| Compound | Symmetry | Case | Method | Result |
|---|---|---|---|---|
| HfCo₄Ge₃ | #139 | - | AM05 | volume per atom 12.4 Å³/atom |
| Ta₂In₂C | #166 | in the unit cell of Zr₂In₂C | HSE06 hybrid DFT | calculated band gap Eg 0.00 eV |